* Na2TiO3 (001) in C2/c, 7.5 Å film: HSE12s electron affinity 1.22 eV